Computed values

Task: estimate the binary-encounter-Bethe (BEB) theory on Hartree-Fock orbitals with an ωB97M-V threshold result for gaseous GaMe3(NCMe) (name: (acetonitrile)trimethylgallium) (remark: not checked against measurements).
Answer: maximum total EI cross section 18.9 Å² and electron kinetic energy at the ionisation cross-section peak (E_peak) 74 eV

Task: estimate the binary-encounter-Bethe (BEB) theory on Hartree-Fock orbitals with an ωB97M-V threshold result for gaseous MoO2(acac) (name: (acetylacetonato)dioxomolybdenum) (remark: not checked against measurements; Hartree-Fock's electronic state may differ from DFT's).
Answer: maximum total EI cross section 19.1 Å² and electron kinetic energy at the ionisation cross-section peak (E_peak) 90 eV